Co2Pt, (001) film, about 11 Å thick, with Ni for the outermost Co by DFT-PBEsol -> net magnetization 1.15 μB per atom
Co₂IrCr (Cmcm), (001) facet, 4.0 Å thick film by DFT-r2SCAN (remark: doubtful) -> net magnetization 0.28 μB per atom
FeCo5Zn2 (I4/mmm), (100) surface, 5.9 Å film by DFT-r2SCAN -> net magnetization 1.36 μB per atom
MnScGe (P4/nmm), (001) facet, 6.7 Å thick film by DFT (LDA) -> net magnetization 0.67 μB per atom
Ni₄Pt₄Co (I4/mmm), (100) facet, 15.8 Å thick film by r²SCAN+rVV10 -> net magnetization 0.80 μB per atom
Ni₆FeHf₂ (C2/m) by OFR2 -> net magnetization 0.37 μB per atom
Ga₂Tb (P6/mmm), (112̄0) facet, 4.2 Å thick film by DFT-PBEsol -> net magnetization 1.99 μB per atom
CuGeO₃ (copper germanate) (P2₁/c), (010) facet, 13.5 Å thick film by r²SCAN+D3(BJ) -> net magnetization 0.20 μB per atom
Au₂Ag₄Pd₃Mn₂ (C2/m) by DFT-HSE06 -> net magnetization 0.84 μB per atom
Fe₃Ta₂La (P4/mmm), (110) facet, 6.4 Å thick film by r²SCAN+rVV10 -> net magnetization 0.67 μB per atom
AlPtFeHf (F4̄3m), (110) facet, 8.7 Å thick film by DFT-PBEsol -> net magnetization 0.23 μB per atom
ordered Hf₀.₇₅Ti₀.₂₅Br₂.₅I₀.₅ (Cm) by DFT-r2SCAN -> net magnetization 0.12 μB per atom
MoCoCaSrO₆ (I4̄) by DFT-r2SCAN -> net magnetization 0.30 μB per atom
Ga₃Mn₂ (P4/m), (110) facet, 8.5 Å thick film by HISS -> net magnetization 1.63 μB per atom
Mn₃N₂ (manganese(II) nitride) (R3̄c) by MS-B86bl -> net magnetization 1.64 μB per atom
elpasolite UNaCs₂Cl₆ by DFT-r2SCAN -> net magnetization 0.30 μB per atom
Sr3Cr2O8 (C2), (100) surface, 8.6 Å film by DFT-HSE06 -> net magnetization 0.15 μB per atom
GaCoRhFe (F4̄3m), (110) facet, 8.2 Å thick film by DFT-HSE06 -> net magnetization 1.31 μB per atom
NbMoHf2O8 (C222) by DFT-PBEsol -> net magnetization 0.23 μB per atom
PdCrAs (Pnma), (010) facet, 3.8 Å thick film by DFT-HSE06 -> net magnetization 1.31 μB per atom
BaNiF₆ (barium hexafluoronickelate(IV)), (112̄0)-oriented film, ~11 Å thick, outermost F replaced by Cl by HSE12 (remark: doubtful: the run may have ended in a false, metastable or unconverged electronic or spin state) -> net magnetization 0.11 μB per atom
Pt₂Pd₃Mn (C2) by BLYP (remark: not the ground state) -> net magnetization 0.77 μB per atom
Mo₂UO₆ (C2/m) by DFT-r2SCAN -> net magnetization 0.22 μB per atom
MnK₂H₆ (Fm3̄m), (110) facet, 5.7 Å thick film by r²SCAN+SOC -> net magnetization 0.33 μB per atom